Calculated properties

HSE06 hybrid DFT run on silicon (Si), Pt(Si)-C(i) associate, charge -1, spin 1/2, about Cs symmetry, nucleus: Pt with 5 Si at 2.35 to 2.51 Å, part of the defect, 3.47 Å from the atom with the most spin (remark: transition-metal guests' couplings missed their lab check) finished: principal ¹⁹⁵Pt hyperfine value (smallest in size) = 0.36 MHz, principal ¹⁹⁵Pt hyperfine value (middle in size) = -26.3 MHz, principal ¹⁹⁵Pt hyperfine value (largest in size) = -29.3 MHz, core-polarization part of the isotropic ¹⁹⁵Pt hyperfine coupling = 11 MHz